Simulation summary

Calculations on CrMo2W [#216] ((001) in-plane biaxial strain of -2.25%) with LDA yield a lowest optical phonon frequency at Γ (imaginary shown as negative) of 180.8 1/cm.
Calculations on SrLi2Na2P2 [#166] with PBEsol yield a theoretical energy gap of 1.05 eV.
Calculations on AlInSSe [#6] with rVV10 yield an average volume per atom of 26.4 Å³/atom.
Calculations on InSrBa2O [#123] with r²SCAN yield a c of 5.106 Å, a density of 5.165 g/cm³ and a ⟨dNN⟩ of 2.891 Å.
With r²SCAN, we obtain for MgCN2 [#166] an orientation-averaged phonon thermal conductivity at 300 K of 27.82 W/m-K, an in-plane (⊥ c) lattice thermal conductivity at 300 K of 26.35 W/m-K, a lattice thermal conductivity κL along c at 300 K of 30.75 W/m-K and a Tr(κL)/3 at 300 K with zero isotopic mass variance of 28.91 W/m-K.
With HISS+SOC, we obtain for PbO [Fm-3m] a theoretical energy gap of 0.16 eV. Measurements on PbO (phase not stated) find a band gap of 2.8 eV.
Calculations on Nb2Sc5O12 [#12] ((100) in-plane biaxial strain of -0.5%) with PET-MAD-S 1.6 (machine-learned potential) (remark: without LO-TO splitting) yield a highest optical phonon frequency at Γ of 782 1/cm.
Calculations on Zn3S2Te [I-4m2] with PBEsol yield an elastic constant C33 of 88.17 GPa, an elastic constant C44 of 37.82 GPa, a Poisson's ratio νH in the Hill approximation of 0.310, a longitudinal sound velocity vl (polycrystalline) of 4.649 km/s, a polycrystalline transverse sound velocity of 2.440 km/s and an elastic-constant Debye temperature TD of 290.3 K.
With HSE06, we obtain for CdWN2 [P63mc] (remark: without LO-TO splitting) a highest optical phonon frequency at Γ of 765 1/cm.
With N12-SX, we obtain for CMo2 [#164] an electronic DOS in a window of about ±0.2 eV centered on the Fermi energy of 0.374 states/eV per atom and an avg. Fermi velocity vF of 8.047 10⁵ m/s.
Calculations on Au2Ag8InSb [C2/m] (at 5 GPa) with r2SCAN+D3(BJ) yield an average volume per atom of 17.2 Å³/atom.
With AM05, we obtain for Zn2Cd3Se2Te3 [#160] a theoretical direct band gap of 0.480 eV.